* one Rh atom replacing one Al atom 4.0 Å under the Al-terminated (110) face of Al3Ta: rev-vdW-DF2 Rh z-coordinate relative to the top atoms of the clean slab (positive towards vacuum) -3.87 Å, Rh offset from the lattice site 0.71 Å, minimum Rh–Al interatomic distance 2.44 Å, minimum Rh–Ta interatomic distance 2.80 Å, net charge on rhodium (Bader partitioning) -2.42 e, max. host atom displacement 0.14 Å
* NH2/NH-terminated β-Si3N4(0001) (6.0 NH2 nm⁻², 6.0 NH nm⁻²), band of the rock of CH3 bonded to N (mixed with the antisymmetric deformation of CH3 bonded to N; the highest in wavenumber of 3 such; one mode per cell) at the reacting site after the step N-Hf(NH2)(NMe2)2* + NH3 → N-Hf(NH2)2(NMe2)* + HNMe2 (earlier: Hf(NMe2)4 binds at N-H and loses NMe2 as HNMe2, then NH3 replaces the grafted group's NMe2 with NH2, releasing HNMe2), cell area 1.5 nm²: r2SCAN+rVV10 (remark: not checked against measurements; the product may have lower forms) per-cell infrared absorption intensity for light polarized normal to the surface 5.4 km/mol
* α-cristobalite SiO2(101) surface with 4.9 single silanol groups per nm², band of the O-H stretch of hydrogen-bonded OH bonded to Hf (one mode per cell) at the reacting site before the step O-Hf(C5H5)(NMe2)(OH)* + H2O → O-Hf(C5H5)(OH)2* + HNMe2 (earlier: HfCp(NMe2)3 binds at O-H and loses NMe2 as HNMe2, then H2O replaces the grafted group's NMe2 with OH, releasing HNMe2), cell area 1.6 nm²: r2SCAN+rVV10 (remark: such values missed their lab check in r2SCAN+rVV10; rough for a hydrogen-bonded group) anharmonic vibrational frequency in the Morse approximation 3453 cm⁻¹
* O vacancy with added H near the SiO2/GaN(1-100) interface, in the amorphous SiO2, 0.7 Å away from interface 1: DFT-r2SCAN (remark: one site in one model; the passivant doesn't stay bonded at the defect; its depth differs with its charge; not checked against measurements) E_bind of H (isolated-atom reference, positive = stable against loss of the atom), same charge +2 with and without the atom 3.20 eV
* amorphous In-Ga-Zn oxide (In:Ga:Zn = 10:1:1), O atom (bonded to 3 In at 2.09 to 2.11 Å), defect-free, quenched sample 5: DFT-r2SCAN (remark: such values missed their lab check; a learned potential made the glass) C_Q (e²qQ/h) of ¹⁷O 5.18 MHz, quadrupolar asymmetry 0.88
* pristine GaN(10-10), O atom (bonded to O, and to N of the surface) of intact adsorbed O2, θ = 1.01 nm⁻²: r2SCAN ΔSCF on r2SCAN+rVV10 geometries (remark: not checked against measurements; less sure, as electrons probably drifted into a level that the hole pulls down) ΔEB(O 1s) relative to O bound to 2 H in H2O(g) -1.93 eV, O 1s BE shift due to final-state effects, referenced to O with 2 bonded H neighbors in H2O vapor -3.88 eV
* Al(acac)I adsorbed on Al/Cu-terminated η2-CuAl(001) (axes b < c < a), acac: acetylacetonate: rev-vdW-DF2 (remark: this method missed its lab check) formation energy referenced to solid Al and gas-phase CH4, H2O, HI and H2 0.31 eV
* wurtzite AlN, Hf-N pair (Hf_Al–N_i), energetically preferred configuration in each charge state: DFT-HSE06 (remark: not checked against measurements) relaxation volume (charge state -2, electron reservoir at the VBM) 17.3 Å³, trace of the relaxation volume tensor for q = -2, EF at the CBM 3.3 Å³, sensitivity of the defect formation energy to biaxial tensile strain in the (001) plane, charge state -2, electron chemical potential at the VBM -666 meV/%, rate of change of the formation energy with uniaxial-stress tensile strain along [100], q = -2, Fermi energy at the valence band edge, lowest value over orientations -259 meV/%, upper limit over orientations of the formation energy vs. tensile strain slope, uniaxial stress along [100], charge -2, Fermi energy at the valence band edge -191 meV/%
* orthorhombic P (Cmce, orthorhombic), black-P-type (axes a < c < b), uniaxial tensile stress along [001]: rev-vdW-DF2 (remark: the same calculation in r2SCAN+rVV10 missed its lab check) ideal strength in tension (first peak of the true stress vs. strain curve) 7.45 GPa
* amorphous HfO2 bearing 6.7 OH groups per square nanometer, Si atom (in SiH2; bonded to 2 H, and to 2 O of the surface) of reacted SiH2 (turned into H3OSi (with OH from the slab, on O)), θ = 0.84 nm⁻²: HSE06 ΔSCF on r2SCAN+rVV10 geometries (remark: not checked against measurements; one small patch, and a learned potential made the glass; other products may be lower; less sure, as electrons probably drifted into a level that the hole pulls down) ΔEB(Si 2p3/2) relative to Si bound to 2 H in SiH2(g) -2.31 eV
* WCl5 precursor or reactant on a fluorinated monoclinic ZrO2(-111) surface with 18.0 fluorine atoms per nm², molecular adsorption, coverage 0.75 nm⁻²: rev-vdW-DF2//r2SCAN+rVV10 (remark: not checked against measurements; the surface is metastable, as it has a lower form; a bond of the surface opens) energy of adsorption, negative when adsorption is favorable -0.71 eV
* the reaction Si2Cl6* → 2 SiCl3* on Si-terminated NbSi2(10-12) precovered with 7.8 Cl per nm², 1.53 nm² cell: optB88-vdW//rev-vdW-DF2 (remark: the same calculation in rev-vdW-DF2 missed its lab check on clean surfaces' barriers; the surface itself rearranges; the layer rearranges into a lower form than its reference; counts from the reactant's rearranged layer; the top may be too high, as its layer is in a higher form than the reactant's; only an estimate, as no saddle converged) Ea from the adsorbed reactant 4.13 eV
* cubic Ni (Fm-3m, cubic), open ledge with line direction [11-2] on the (111)-oriented surface, stepped (465) face without reconstruction, monolayer steps, 12.2 Å terrace width, 6-coordinate Ni atom counting bonds up to 2.94 Å: DFT-PBEsol outward displacement from the bulk position normal to the vicinal surface -0.12 Å, average bond length change relative to bulk -2.7 %, εd − EF (occupied states only) -1.62 eV, magnetic moment on the atom 0.77 Bohr magnetons
* amorphous Al2O3 between W(110) electrodes with 6.2 more O per nm², W atom (bonded to 1 O at 2.24 Å and 10 W at 2.65 to 3.28 Å; bonded to the added W; in the electrode's outer plane) at W on Al's site (2.4 Å into the amorphous Al2O3 from the electrode's outer plane) in a stack: PBEsol ΔSCF on r2SCAN geometries (remark: atoms' shifts narrowly missed their lab check; one small model of the interface; the stack has a lower, rebuilt form; includes a wider rearrangement of the stack) W 4f7/2 BE (vs. EF, calibrated to one measured line) 31.21 eV, EB(W 4f) − mean EB(W 4f, defect-free electrode interior) 0.05 eV, initial-state part of ΔEB(W 4f) w.r.t. the mean EB of interior electrode sites with the defect absent 0.16 eV, final-state contribution to the W 4f core-level shift relative to the mean line inside the electrode without the defect -0.11 eV
* single Ir adatom on a MoSe2 monolayer: HSE06//r2SCAN+rVV10 (remark: the same calculation in r2SCAN+rVV10 missed its lab check on barriers) activation energy for adatom hopping along the easiest direction 1.088 eV
* C at the coincidence interface of Ru(0001) with O-terminated α-quartz SiO2(0001), most stable site, one solute atom per 0.82 nm², matched at 13:4 surface cells, rotated by 13.9°, SiO2 strained by -0.9% and -0.9%: DFT-r2SCAN (remark: an idealized interface, with no sites tried inside the SiO2) carbon solute atomic volume from Voronoi analysis 10.1 Å³
* Cu_Al at the RuAl(110)/α-quartz SiO2(0001) coincidence interface with O-terminated SiO2, one impurity atom per 1.26 nm², near-coincidence match of 10:6 surface cells, in-plane rotation 0°, misfit accommodated by straining SiO2 1.1% and -1%: RPBE (remark: not checked against measurements; an idealized interface, with no sites tried inside the SiO2; the partner has distorted; the host has moments that may be an artifact; the interface was relaxed in a higher electronic state) impurity segregation energy at the most favourable site with respect to a substitutional lattice site in bulk RuAl (negative = exothermic) -0.78 eV
* amorphous In-Ga mixed oxide with a molar In-to-Ga ratio of 3:1, O atom (bonded to 3 In and 1 Ga; 3.34 Å from the defect) at interstitial H (charge -1; as a hydroxyl; nearest metals In at 2.5 Å, In at 2.6 Å, In at 2.8 Å, In at 3.0 Å and In at 3.3 Å): DFT-r2SCAN (remark: such values missed their lab check; a learned potential made the glass; it may ionize in a larger cell; metals trap two of the electrons, and in HSE06 such forms are almost never as stable as charge +1) C_Q (e²qQ/h) of ¹⁷O -3.05 MHz, quadrupolar asymmetry 0.23
* H3PO4-assisted hydrolysis of the Si–N bond in the silicon nitride cluster model SiF3-NHSi(OH)3 in aqueous solution, 3 additional explicit water molecules, 1 M etchant, associative mechanism: ωB97M-V/SMD//B3LYP-D4 (remark: this method missed its lab check) electronic energy of the sixth intermediate relative to the separated reactants (adduct) -88.0 kJ/mol, electronic energy of the seventh transition state relative to the separated reactants (Si-N breaks) -73.5 kJ/mol, relative electronic energy of the product complex (separated reactants set to zero) -122.2 kJ/mol
* Mg on Ga's site near the interface of amorphous HfO2 on amorphous InGa3Zn2O8, 0.5 Å into the amorphous InGa3Zn2O8 from interface 2, at a site bonded to 4 O, Fermi level at the VBM of amorphous InGa3Zn2O8, against hcp Mg and α-Ga: HISS (remark: one site in one model; a hybrid's energy for a metal is a doubtful reference; not checked against measurements) defect formation energy in charge state +1 -2.32 eV, defect formation energy in charge state 0 0.15 eV, defect formation energy in charge state -1 1.58 eV
* clean Cu(100), F atom (bonded to C; one of 6 alike) of intact adsorbed hexafluoroacetylacetone (enol), θ = 0.99 nm⁻²: RPBE ΔSCF on r2SCAN+rVV10 geometries (remark: not checked against measurements) core-level F 1s binding-energy shift (relative to F bonded to C in gaseous Hhfac, a mean over 6 such atoms, after adding the adsorbate-free surface's work function) -2.70 eV
* ZrHfO4 (Pc, monoclinic), La-La pair (La_Hf–La_Zr), polar orthorhombic phase, Hf and Zr in alternate (001) planes, charge -1, spin 1/2, about C1 symmetry, nucleus: La with 8 O at 2.22 to 3.00 Å, part of the defect, 6.36 Å from the atom with the most spin: PBEsol on HSE06 geometries (remark: this charge is never the stable one; the defect's images may have set the spin's place) Voronoi atomic spin population ρ 0.000 electrons
* the reaction cyclo[CH2CH2CHCHCH2CHCHCH]* → cyclo[CH2CHCHCH2CHCHCHCH]* + H* on Rh(100): rev-vdW-DF2 (remark: this method missed its lab check) Ea from the adsorbed reactant 0.24 eV
* WCl5 adsorbed on Si(110), with one H on each top Si atom, coverage 0.80 per nm², intact: HSE06-D3//r2SCAN+rVV10 (remark: not checked against measurements) energy of adsorption, negative when adsorption is favorable -0.67 eV